{"compound": "calcium manganese beryllium phosphide CaMnBeP2", "space_group": "P3m1, no. 156", "method": "HSE06", "calculated direct gap Eg^dir [eV]": 1.47}
{"compound": "AcNiO2", "space_group": "P4/mmm", "method": "r2SCAN", "highest magnetic moment on any atom [μB]": 0.98, "saturation magnetization [T]": 0.00, "Fermi-level spin polarization magnitude [%]": 0.00, "energy gain of the FM state over the most stable alternative spin configuration [meV per magnetic atom]": -79}
{"compound": "YMgScZrO6", "space_group": "R3", "method": "r2SCAN", "ΔHf [eV per atom]": -3.59}
{"compound": "BiRuTaO7", "space_group": "P63mc", "method": "r2SCAN+rVV10", "density ρ [g/cm³]": 7.15, "formation energy ΔEcp relative to the most competing phases [meV atom⁻¹]": 191, "crystal binding energy relative to isolated atoms [eV per atom]": 5.43}
{"compound": "palladium titanium sulfide PdTiS2", "space_group": "C2/m, no. 12", "method": "r2SCAN+rVV10", "remark": "the magnetic order is undecided", "magnetization M [μB/atom]": 0.02}
{"compound": "Sr2CrTcO6", "space_group": "R-3", "method": "r2SCAN+U", "shear modulus [GPa]": 89, "tensile modulus [GPa]": 231}
{"compound": "cesium copper gallium antimonide Cs5CuGaSb3", "space_group": "R3m, no. 160", "method": "r2SCAN+rVV10", "volume per atom [Å3/atom]": 47.7}
{"compound": "barium vanadium oxide BaVO3", "space_group": "P6_3/mmc, no. 194", "method": "r2SCAN", "highest magnetic moment on any atom [μB]": 0.93, "saturation magnetization [T]": 0.09, "Fermi-level spin polarization magnitude [%]": 100, "energy gain of the FM state over the most stable alternative spin configuration [meV per magnetic atom]": 22}